- Li2PbSnTe4 [I-4, No. 82]: PBEsol ρ 4.972 g/cm3, mean nearest-neighbor separation 2.793 Å, cell parameter a 6.533 Å, unit-cell edge length c 13.30 Å, average of the 4 shortest interatomic distances from the Li site 2.774 Å
- ordered Ge0.125Si0.875 [Cm, No. 8]: PBEsol ρ 2.737 g/cm3, mean nearest-neighbor separation 2.356 Å, cell parameter a 14.37 Å, unit-cell parameter b 3.850 Å, unit-cell edge length c 6.666 Å, interaxial angle β in the conventional cell 117.6 deg
- Nb2P3Ta [P3m1, No. 156]: PBEsol ρ 6.776 g/cm3, mean nearest-neighbor separation 2.400 Å, cell parameter a 3.350 Å, unit-cell edge length c 23.17 Å, average of the 4 shortest interatomic distances from the P site 2.419 Å
- InTi [P4/mmm, No. 123]: r2SCAN ρ 7.114 g/cm3, mean nearest-neighbor separation 2.983 Å, cell parameter a 2.983 Å, unit-cell edge length c 4.268 Å, average of the 12 shortest interatomic distances from the In site 2.995 Å
- S5TaV [Pm, No. 6]: PBEsol ρ 4.653 g/cm3, mean nearest-neighbor separation 2.282 Å, cell parameter a 4.594 Å, unit-cell parameter b 4.150 Å, unit-cell edge length c 7.344 Å, interaxial angle β in the conventional cell 91.53 deg
- CeIr2P2 [P4/nmm, No. 129]: PBEsol ρ 12.09 g/cm3, mean nearest-neighbor separation 2.508 Å, cell parameter a 4.113 Å, unit-cell edge length c 9.528 Å, average Ir-site bond length (first coordination sphere) 2.384 Å
- O6RuSnSr2 [I4/m, No. 87]: r2SCAN ρ 6.341 g/cm3, mean nearest-neighbor separation 2.116 Å, cell parameter a 5.646 Å, unit-cell edge length c 8.067 Å, average of the 6 shortest interatomic distances from the Sn site 2.057 Å
- N2SnZn [Pca2_1, No. 29]: r2SCAN ρ 6.449 g/cm3, mean nearest-neighbor separation 2.029 Å, cell parameter a 5.846 Å, unit-cell parameter b 6.800 Å, unit-cell edge length c 5.496 Å
- ordered AuInSe0.5S1.5 [C2, No. 5]: r2SCAN ρ 6.494 g/cm3, mean nearest-neighbor separation 2.400 Å, cell parameter a 12.69 Å, unit-cell parameter b 5.968 Å, unit-cell edge length c 6.168 Å, interaxial angle β in the conventional cell 119.0 deg
- In3Na5O4 [P2, No. 3]: r2SCAN ρ 3.898 g/cm3, mean nearest-neighbor separation 2.124 Å, cell parameter a 4.221 Å, unit-cell parameter b 7.999 Å, unit-cell edge length c 6.608 Å, interaxial angle β in the conventional cell 92.08 deg
- Co2Mo [Fd-3m, No. 227]: PBEsol ρ 10.18 g/cm3, mean nearest-neighbor separation 2.443 Å, cell parameter a 6.534 Å, average of the 16 shortest interatomic distances from the Mo site 2.739 Å
- AuCs5Sb2 [R-3m, No. 166]: PBE ρ 4.826 g/cm3, mean nearest-neighbor separation 3.465 Å, cell parameter a 6.555 Å, unit-cell edge length c 30.65 Å, average Cs-site bond length (first coordination sphere) 4.185 Å